Calculated properties

crystal & space group & case & functional & remark & ballistic conductance per unit width for a Fermi level shift of -0.2 eV [G₀/nm] & ballistic conductance per unit width for a Fermi level shift of -0.1 eV [G₀/nm] & ballistic conductance per unit width for a Fermi level shift of +0.1 eV [G₀/nm] & ballistic conductance per unit width for a Fermi level shift of +0.2 eV [G₀/nm] \\
\hline
TiN & Fm-3m & free-standing 0.64 nm thick (100) film, 3 atomic layers, with 5.6 H atoms/nm² adsorbed in an ordered layer on the top face, 300 K, current along [011] & r²SCAN & not checked against measurements; the adsorbed layer is unstable against desorbing as molecules & 7.53 & 7.39 & 7.92 & 9.09 \\